Calculated properties

At the HSE06 level, HfZrTi2O8 (Cm) (-2.4% biaxial strain in the (001) plane) shows a calculated smallest direct gap of 4.613 eV.